Calculated properties

We ran DFT-LDA on monoclinic (P21/c) HfO2 with V on 12.5% of cation sites and N on 6.25% of anion sites (fully relaxed, single Hf28V4O60N4 SQS) (remark: not checked against measurements) and found that its ΔE relative to the polar Pca2_1 phase is -44.1 meV per formula unit. We ran DFT-LDA on non-polar orthorhombic HfO2 (space group Pbcn) co-doped with 6.25 cat.% Y and 6.25 cat.% Ta (fully relaxed, single Hf28Y2Ta2O64 SQS) (remark: not checked against measurements) and found that its ΔE relative to the polar Pca2_1 phase is 117.9 meV per formula unit. When cobalt-doped HfO2, monoclinic P21/c polymorph, 3.12% cation-site substitution, 1.56% of O sites vacant as compensation (fully relaxed, single Hf31CoO63 SQS) is calculated with r2SCAN+rVV10 (remark: not checked against measurements), the ΔE relative to the polar Pca2_1 phase is -46.5 meV per formula unit. When ZrO2 in the tetragonal P42/nmc structure with Ba replacing 9.38% of the cations, charge-balanced by vacancies on 4.69% of the O sites (fully relaxed, single Zr29Ba3O61 SQS) is calculated with r2SCAN+rVV10 (remark: this method missed its lab check; the polar phase is strongly distorted; the tetragonal cell is distorted, and is tetragonal only on average), the ΔE relative to the polar Pca2_1 phase is -53.4 meV per formula unit. When monoclinic (P21/c) Hf0.5Zr0.5O2 with Mo on 12.5% of the cation sites and compensating vacancies on 6.25% of the cation sites (stress-free, one quasi-random Zr14Hf12Mo4O64 cell) is calculated with r2SCAN meta-GGA (remark: not checked against measurements), the ΔE relative to the polar Pca2_1 phase is -74.0 meV per formula unit. When non-polar orthorhombic (Pbcn) HfO2 with Zr on 25% of the cation sites, with the dopants filling adjacent cation planes in turn, normal to the polar phase's c axis (supercell of Hf24Zr8O64, σij = 0 for all components) is calculated with HSE06 on r2SCAN+rVV10 geometries (remark: not checked against measurements), the ΔE relative to the polar Pca2_1 phase is 7.3 meV per formula unit. When tetragonal (P42/nmc) Hf0.5Zr0.5O2 with Lu on 12.5% of the cation sites and Ta on 12.5% of the cation sites (stress-free, one quasi-random Hf12Zr12Lu4Ta4O64 cell) is calculated with r2SCAN meta-GGA (remark: the same calculation in r2SCAN+rVV10 missed its lab check), the ΔE relative to the polar Pca2_1 phase is 20.6 meV per formula unit. We ran HSE06 on r2SCAN+rVV10 geometries on Al-Nb co-doped m-HfO2 (P21/c), 6.25 cat% Al and 6.25 cat% Nb (fully relaxed, single Hf28Al2Nb2O64 SQS) (remark: not checked against measurements) and found that its ΔE relative to the polar Pca2_1 phase is -69.4 meV per formula unit. When monoclinic (P21/c) ZrO2 where Gd and Ti occupy 12.5% and 6.25% of the cation sites and compensating vacancies occupy 3.12% of the O sites (fully relaxed, single Zr26Gd4Ti2O62 SQS) is calculated with r2SCAN meta-GGA (remark: not checked against measurements; the polar phase is strongly distorted), the ΔE relative to the polar Pca2_1 phase is -20.2 meV per formula unit. When barium-doped Hf0.5Zr0.5O2, monoclinic P21/c polymorph, 9.38% cation-site substitution, 4.69% of O sites vacant as compensation (fully relaxed, single Zr15Hf14Ba3O61 SQS) is calculated with DFT (PBEsol) (remark: not checked against measurements; a more distorted form of the stress-free polar phase is lower), the ΔE relative to the polar Pca2_1 phase is -32.0 meV per formula unit. We ran DFT (PBEsol) on the antipolar Pbca phase of ZrO2 with In substituted on 6.25% of the cation sites and 1.56% of the O sites vacant for charge compensation (fully relaxed, single Zr30In2O63 SQS) (remark: not checked against measurements) and found that its ΔE relative to the polar Pca2_1 phase is -8.4 meV per formula unit. We ran DFT-LDA on ZrO2 in the tetragonal P42/nmc phase with 25% tin substitution on the cation sublattice (fully relaxed, single Zr24Sn8O64 SQS) (remark: the same calculation in r2SCAN+rVV10 missed its lab check; the tetragonal cell is distorted, and is tetragonal only on average) and found that its ΔE relative to the polar Pca2_1 phase is 8.2 meV per formula unit.